At the r2SCAN+rVV10 level, Sr₂Pd₃MgBi₄ (P4̄m2) (remark: doubtful: it includes the strain energy of another functional's geometry) shows a formation energy of -0.63 eV/atom. According to HSE06, CaLaRu₄Ge₄ (P4/mmm) has a theoretical band gap of 0.00 eV. According to r2SCAN+D3(BJ)-ATM, SrCuAsF (P4/nmm) has a density of states within about 0.2 eV of the Fermi level of 0.352 states/eV per atom. At the MS-PBEl level, FePtCu (Imm2) (magnetic ordering: UUD) shows a density of states within about 0.4 eV of the Fermi level of 0.675 states/eV per atom, a spin polarisation near the Fermi level of -10.29 %, a largest spin moment on one atom of 3.097 μB and an energy relative to the parallel start of 145.1 meV per Fe atom. According to HSE06+D3(BJ), C₁₀H₈P₃O₆V (C2) has a theoretical smallest direct gap of 1.167 eV. According to PBEsol, LiCo₂SbSe₄ (I4̄2m) (-1% (001) biaxial strain) has a density of states within about 0.2 eV of the Fermi level of 0.822 states/eV per atom, an energy relative to the unstrained cell of 0.497 meV/atom and a mean in-plane stress, positive in tension of -0.384 GPa. According to PET-OMat-S (machine-learned potential), TiPdGe (Pnma) has a shear modulus (Hill average) of 63.66 GPa, a Young's modulus (Hill average) of 167.4 GPa, a Poisson's ratio (Hill average) of 0.315, a longitudinal speed of sound in a polycrystal of 5.441 km/s, a transverse speed of sound in a polycrystal of 2.826 km/s and an elastic Debye temperature of 375.6 K. According to LDA, InB₃P₄ (P4̄m2) has a density of states within about 0.2 eV of the Fermi level of 0.080 states/eV per atom. According to HSE06, Cd₂Zn₂Se₃Te (C2) has a mean electron effective mass of 0.11 m_e. At the MACE-MPA-0 (machine-learned potential) level, Pd₃Fe₂Co (Cm) (remark: without LO-TO splitting) shows a highest zone-center phonon frequency of 231 cm-1. At the PBEsol level, V5S4 (I4/m) (-0.5% uniaxial strain along [001]) shows a density of states within about 0.2 eV of the Fermi level of 0.610 states/eV per atom, an energy relative to the unstrained cell of 0.282 meV/atom and a uniaxial stress, positive in tension of -1.244 GPa. According to PET-OMAD-S (machine-learned potential), AgSn₂InTe₄ (P2/m) ((100)-plane biaxial strain: +3%, cell clamped out of plane) has an energy relative to the unstrained cell of 16.29 meV/atom and a mean in-plane stress, positive in tension of 2.836 GPa. At the PBEsol level, LaRu₂Ge (Cmcm) shows a density of states within about 0.2 eV of the Fermi level of 0.690 states/eV per atom. According to PBEsol+D3(BJ), CdI2-type SiS₂ (P3̄m1) (under +2.25% shear between [0001] and [11̄00]) has a theoretical band gap of 1.02 eV. At the HSE06+D3(BJ) level, TeO₂Br₂ (P4/mmm) shows a theoretical band gap of 0.00 eV. According to r²SCAN, AgGaClBr3 (P1) has a lowest optical phonon at the zone centre (negative if imaginary) of 25.65 cm⁻¹.